- rock-salt TiC [Fm-3m], Si on Ti's site: RPBE (remark: not checked against measurements) principal value of the isotropic elastic dipole tensor, P (positive = expansive) -4.6 eV
- monoclinic arsenic selenide, Al interstitial (Al_i): HSE06 hybrid DFT (remark: this charge state isn't settled) nearest-neighbor Al-Se distance (charge state +3) 2.50 Å, nearest-neighbor Al-Se distance (charge state +1) 2.35 Å
- H on O's site in a stack of monoclinic HfO2(010) between Mo(110) electrodes, 1.8 Å from the electrode's outer plane at interface 1, at a site bonded to 2 Hf + 2 Mo, 9.4×10¹³ per cm²: r2SCAN meta-GGA (remark: one site in one model; the defect moves or rebonds away from this site) number of electrons transferred from the defect to the electrode (Bader) 0.50, nearest-neighbour distance of the H atom (H–Mo) 1.79 Å, net Bader charge of the H atom -0.62 e
- gas-phase EI fragmentation pathway OsCl4 + e⁻ → OsCl3 + Cl⁺ + 2e⁻: B2GP-PLYP-D3(BJ)//ωB97X-D3(BJ) (remark: not checked against measurements; a ground state's spin is unsure) 0 K thermochemical threshold energy 15.68 eV
- interstitial H2 in a-InGaZnO with In:Ga:Zn = 2:1:2, mean over sites beside voids: HSE06 hybrid DFT (remark: a learned potential made the glass; not checked against measurements) lowest elementary-step barrier from H2 to a metal-bound hydrogen atom and a hydroxyl group in the 0 charge state 0.40 eV, lowest activation barrier ΔE‡ for single-step H2 migration (charge 0) 0.73 eV
- MeCHO adsorbed on 4H-SiC(0001), with one OH on each top Si atom, coverage 1.02 per nm², intact: r2SCAN+rVV10 (remark: an idealized termination) length of the shortest O-H···O H-bond, measured from the surface H atom to the acceptor 1.75 Å, largest C-O bond length change upon adsorption 0.011 Å, largest C-H bond length change upon adsorption -0.009 Å, largest change in carbon-carbon bond length on adsorption -0.007 Å
- Mo(110) (clean surface), reaction MoCl5 → MoCl4* + Cl* at a full inhibitor layer of 3-hexyne (bound by hexyne → C6H9* + ½ H2; 3.3 per nm²), 1.54 nm² cell, gas at 10 Pa: transition-state theory on r2SCAN+rVV10 (remark: not checked against measurements; a product has no bond to the surface, and might desorb; each molecule is taken to wait as the bound ion; from a constrained structure, not a true saddle; the top may be a constrained point on the way into the layer; with estimated vibrations) log10 kr (reverse reaction, kr in s⁻¹) at 400 °C 5.3
- a free-standing (011) film of 8 cation layers cut from polar orthorhombic (Pca21) ZrO2, polar axis c, with 3 × (O added as a peroxide) on each face per 38 Å² cell: r2SCAN+rVV10 (remark: not checked against measurements) effective CN in cation plane 7, counted from the surface toward which the polarization points 6.7, effective CN in cation plane 8, counted from the surface toward which the polarization points 7.2
- clean (100) surface of silicon with p(2×2) ordering of buckled dimers, Se atom (in HSe; bonded to H, and to Si of the surface) of reacted H2Se (split into HSe (on Si) and H (on Si)), coverage 0.85 per nm²: HSE06 ΔSCF on r2SCAN+rVV10 geometries (remark: its lab check passed, but had no case like this; its calibration, in a metal, may not carry over; other products may be lower) Se 3d5/2 binding energy (referenced to the vacuum level of the adsorbate-free surface, calibrated to one measured line) 59.53 eV
- bimolecular gas-phase exchange NbF5 + AlCl3 → NbClF4 + AlCl2F: ωB97X-D3(BJ) first reactant's reacting Nb–F bond length 1.87 Å, Nb-F Mayer BO (reacting bond, reactant 1) 0.93, Nb partial charge in the first reactant (Hirshfeld scheme) 1.16 e, second reactant's reacting Al–Cl bond length 2.07 Å, Al-Cl Mayer BO (reacting bond, reactant 2) 1.27, Hirshfeld charge at the Al center of the second reactant 0.54 e
- Zr5Pb3Sn [P63/mcm], r2SCAN structure: r2SCAN + spin-orbit coupling + Boltzmann transport with a constant relaxation time (remark: the same calculation in r2SCAN missed its lab check on Hall coefficients for a constant mean free path; so anisotropic that a polycrystal's value can lie far from the mean) low-field ordinary Hall constant at 295 K for a field applied along the a direction (positive if hole-like) -1.17 ×10⁻¹⁰ m³/C, ordinary Hall coefficient R0 in the low-field limit (T = 295 K, H ∥ c, negative for electrons) 12.0 ×10⁻¹⁰ m³/C, direction-averaged ordinary low-field Hall coefficient RH at 295 K (negative for electrons) 3.23 ×10⁻¹⁰ m³/C
- alpha-Al2O3 [R-3c], P on O's site, net spin 0 μB at charge +3 and 1 μB at charge +2, in a metastable form at charge +2: HSE06 hybrid DFT (remark: it has rearranged away from the named sites; one charge is never the lowest (negative U)) (+3/+2) defect level above the top of the valence band 4.64 eV, (+3/+2) defect level below the bottom of the conduction band 3.47 eV
- indium zinc oxide (amorphous, 1 In per 1 Zn), O atom (of a hydroxyl; neighbours In at 2.19 Å (which has 5 O), In at 2.48 Å (6 O), In at 2.56 Å (6 O); H at 0.969 Å; 0.97 Å from the defect) at interstitial H (charge +1; as a hydroxyl; nearest metals Zn at 2.3 Å, Zn at 2.5 Å, In at 2.6 Å, Zn at 2.9 Å and In at 2.9 Å): r2SCAN ΔSCF (remark: a learned potential made the glass; without the cell's charged background, about 0.2 eV higher per unit of positive charge) O 1s core-level binding energy shift relative to the O average in the defect-free film 1.69 eV
- a-SiO2 (4.1 OH/nm²), reaction Ru(tmm)(CO)3 → Ru(tmm)(CO)2* + CO (Ru(tmm)(CO)3 = tricarbonyl(trimethylenemethane)ruthenium) at a full inhibitor layer of pivalic acid (bound by tBuCOOH + OH* → C5H9O2* + H2O; 2.8 per nm²), 1.45 nm² cell, gas at 10 Pa: transition-state theory on r2SCAN+rVV10 (remark: not checked against measurements; one patch of a glass that a learned potential made; the slab has a lower form; with estimated vibrations) lg(A/s⁻¹) for the forward reaction of the adsorbed reactant, T = 250 °C 11.9, log10 of the first-order rate constant for reaction of the adsorbed species, in s⁻¹, at 250 °C -12.8
- second transition state in the aqueous cleavage of the Si-Si bond of SiH2-SiH2 in the ring SiH2(SiH2)5 (a cluster model of amorphous silicon) by water, 3 further explicit waters, in pure water, associative path; at this point: Si-Si breaks: B3LYP-D4/C-PCM d(Si–Si) for the bond to the leaving group 2.749 Å, imaginary-mode frequency νi (magnitude) 96 1/cm
- α-Ga2O3 [R-3c], interstitial Co: r2SCAN with HSE06 band edges (remark: a lower state may be missing; less sure for a partly filled d or f shell; an unsure finite-size correction; the carriers may be the host's own; a charge may not be stable; the host's gap may be too narrow) (+4/+3) defect level above the top of the valence band 0.35 eV, (+4/+3) defect level below the bottom of the conduction band 4.29 eV
- Ge-H bond cleavage in Ge(SiH3)2F-H (SiGe cluster model) by aqueous HF2⁻, 3 further explicit waters, etchant at 1 mol/L, direct path with no adduct: LC-ωPBE-D3(BJ)/SMD//B3LYP-D4 (remark: this method missed its lab check; the change with temperature is unreliable; ωB97M-V's barriers for Ge and SiGe are far above those from measured etch rates) base-10 logarithm of the per-bond Eyring rate in s⁻¹ at 80 °C and an etchant concentration of 1 mol L⁻¹ -7.0
- a-In–Ga–Zn–O with cation ratio In:Ga:Zn = 2:1:1, In atom (bonded to 7 O; 2.93 Å from the defect) at interstitial H (charge +1; as a hydroxyl; nearest metals Zn at 2.3 Å, In at 2.6 Å, In at 2.7 Å, In at 2.9 Å and In at 2.9 Å): LAK on r2SCAN geometries (remark: such values missed their lab check, which had only other elements; a learned potential made the glass; the sign means little, as η is near 1) nuclear quadrupole interaction constant C_Q(¹¹⁵In) 167 MHz
- V_O defect in amorphous In-Ga-Zn oxide, In/Ga/Zn = 1/2/1, 171-atom sample no. 2: HISS (remark: a learned potential made the glass; not checked against measurements; corrected for the glass's own relaxation) migration energy for long-range transport measured from the global-minimum site, charge state +2 1.50 eV
- heavily zinc-doped GaAs (F-43m, 1.4×10²¹ dopant atoms/cm³ on 6.25% of the gallium sites), periodic array of neutral dopants, at the undoped r2SCAN lattice, no spin-orbit coupling: TASK on r2SCAN geometries (remark: not checked against measurements) Ec(L) − E_CBM in the undoped host 0.340 eV, change in L-valley energy upon doping, measured from the conduction band edge -0.014 eV
- β-Si3N4(0001) with 6.0 NH2 and 6.0 NH per nm², C atom (in C8H10O2Ru; bonded to 3 C and Ru; one of 2 alike) of the adsorbed product of the step Ru(dmbd)(CO)3 → Ru(dmbd)(CO)2* + CO (dmbd = 2,3-dimethylbutadiene), coverage 0.67 per nm²: r2SCAN ΔSCF on r2SCAN+rVV10 geometries (remark: not checked against measurements; the product may have lower forms) core-level C 1s binding-energy shift (relative to C bonded to 3 C and Ru in gaseous Ru(dmbd)(CO)3) -2.04 eV, initial-state part of the C 1s shift (relative to C bonded to 3 C and Ru in gaseous Ru(dmbd)(CO)3) -1.20 eV, final-state (screening) part of the C 1s shift (relative to C bonded to 3 C and Ru in gaseous Ru(dmbd)(CO)3) -0.84 eV
- gas-phase reaction Mg(hfac)2 → Mg(hfac) + hfac, hfac: hexafluoroacetylacetonato: a collision-limit estimate on PBE0-D3(BJ) (remark: not checked against measurements) upper limit of log10 k∞ (k∞ in s⁻¹) at 200 °C -37.5, upper limit of log10 k∞ (k∞ in s⁻¹) at 300 °C -27.2, upper limit of log10 k∞ (k∞ in s⁻¹) at 400 °C -19.9
- a-In–Ga–Zn–O with cation ratio In:Ga:Zn = 3:1:2, Ga atom (bonded to 5 O; 2.40 Å from the defect) at an O vacancy (charge +2; the missing O was bonded to 2 In and 1 Ga; nearest metals Ga at 2.4 Å, In at 2.6 Å, Ga at 3.2 Å, In at 3.3 Å and Zn at 3.4 Å): r2SCAN meta-GGA (remark: such values missed their lab check; a learned potential made the glass) NQCC C_Q for Ga-71 -14.5 MHz, electric-field-gradient (EFG) asymmetry η 0.80
- gaseous IrO2Br⁺, cation of: bromodioxoiridium: ωB97M-V//ωB97X-D3(BJ) lowest-energy spin multiplicity 2